Calculated properties

* Co3Ge4 (20-1) surface (C2/m, monoclinic): r2SCAN surface energy 1.37 J/m²
* cubic triniobium tin (111) surface: r2SCAN surface energy 2.06 J/m²
* Sr3MgZr4As8O32 (11-1) surface (Cm, monoclinic): PBEsol (remark: perhaps lowered by a distortion) surface energy 0.78 J/m²
* Sc6Rh7Al16 (Fm-3m), (210) surface: r2SCAN+rVV10 surface energy 1.99 J/m²
* BaCu9Si4 (I4/mcm), (114) surface: r2SCAN surface energy 1.34 J/m²
* Be2Zr (10-11) surface (P6/mmm, hexagonal): r2SCAN+rVV10 surface energy 2.04 J/m²
* stannite CdAg2GeSe4 (001) surface: r2SCAN (remark: may be polar) surface energy 0.89 J/m²
* TiHf2N2 (20-1) surface (C2/m, monoclinic): r2SCAN surface energy 1.78 J/m²
* TiSi2O6 (110) surface (C2/c, monoclinic): r2SCAN+rVV10 surface energy 1.54 J/m²
* AlZr2C MAX phase (10-11) surface: LDA surface energy 2.09 J/m²
* Al6CuRu5 (101) surface (Immm, orthorhombic): RPBE surface energy 2.16 J/m²
* Pd5BaSi2 (100) surface (Immm, orthorhombic): r2SCAN surface energy 1.08 J/m²
* stannite-type copper zinc silicon sulfide (103) surface: r2SCAN surface energy 0.62 J/m²
* Fe9O10 (1-10) surface (P-1, triclinic): r2SCAN+U+rVV10 surface energy 1.18 J/m²
* ZrHf2N4 (001) surface (Cmcm, orthorhombic): r2SCAN (remark: may be polar) surface energy 1.89 J/m²
* RhRuSc2 (110) surface (Fm-3m, cubic): r2SCAN+rVV10 surface energy 2.31 J/m²
* Fe3B2 (111) surface (P4/mbm, tetragonal): r2SCAN surface energy 2.89 J/m²
* Rh3CaP2 (11-3) surface (C2/m, monoclinic): r2SCAN surface energy 1.34 J/m²
* Ti2N (dititanium nitride) (P-31m, trigonal), (11-21) facet: r2SCAN surface energy 2.01 J/m²
* Bi2O2Se (I4/mmm), (112) surface: r2SCAN+rVV10 surface energy 0.70 J/m²
* Al5Ba (21-30) surface (P6/mmm, hexagonal): PBEsol surface energy 0.89 J/m²
* Ir2MoTi3 (02-21) surface (P-3m1, trigonal): r2SCAN surface energy 3.00 J/m²
* CoCaC2 (111) surface (Amm2, orthorhombic): r2SCAN surface energy 1.30 J/m²
* U4Na3O12 (110) surface (Im-3, cubic): r2SCAN surface energy 0.94 J/m²
* ZnNa2GeO4 (032) surface (Pc, monoclinic): r2SCAN (remark: may be polar) surface energy 0.77 J/m²
* Pd4Te (110) surface (Fdd2, orthorhombic): r2SCAN surface energy 0.99 J/m²
* AuAg2Ca (105) surface (I4/mmm, tetragonal): r2SCAN surface energy 0.76 J/m²
* Pa2MgO6 (100) surface (Immm, orthorhombic): r2SCAN surface energy 1.00 J/m²
* ZnCu6O8 (331) surface (Fm-3m, cubic): r2SCAN surface energy 0.95 J/m²
* RuHf4Sr23O32 (110) surface (Cmmm, orthorhombic): r2SCAN surface energy 0.66 J/m²
* Ta3Ge2 (100) surface (P4/mbm, tetragonal): r2SCAN surface energy 1.91 J/m²
* layered double perovskite SnCuLa2O6 (011) surface: r2SCAN surface energy 1.17 J/m²